Calculated properties

PBEsol ΔSCF on r2SCAN+rVV10 geometries run on clean C54 TiSi2(001) surface, I atom (bonded to Si, and to Ti of the surface; one of 2 alike) of intact adsorbed SiH2I2, coverage 0.64 per nm² (remark: its lab check passed, but had no case like this; the thin slab distorts; the surface is metastable, as it has a lower form; at best metastable, as a reacted form is lower) finished: I 3d5/2 binding energy (referenced to the Fermi level, calibrated to one measured line) = 620.78 eV
r2SCAN ΔSCF on r2SCAN+rVV10 geometries run on β-Si3N4 (0001) with surface densities of 6.0 nm⁻² for NH2 and 6.0 nm⁻² for NH, I atom (bonded to Ti; accepting an H bond from N; one of 4 alike) of intact adsorbed TiI4, coverage 0.67 per nm² (remark: its lab check passed, but had no case like this; a bond of the surface opens) finished: I 3d5/2 BE (vs. E_vac of the adsorbate-free surface, one-point calibration to experiment) = 622.53 eV
r2SCAN ΔSCF on r2SCAN+rVV10 geometries run on Ir(111) (clean surface), I atom (bonded to 3 Ir of the surface) of reacted HfI4 (split into HfI3 (on Ir) and I (on Ir)), coverage 0.98 per nm² (remark: its lab check passed, but had no case like this; other products may be lower) finished: I 3d5/2 binding energy (referenced to the Fermi level, calibrated to one measured line) = 619.81 eV